When near-interface C_O plus H in an a-SiO2/a-InGaZnO4 stack (a-SiO2 side of interface 1, d = 1.2 Å) is calculated with TASK (remark: one site in one model; shallow levels aren't counted; the passivant doesn't stay bonded at the defect; includes a wider rearrangement of the stack), the stable charge with the Fermi level at the VBM of amorphous InGaZnO4 is 5 e and the stable charge with the Fermi level at the CBM of amorphous InGaZnO4 is -1 e.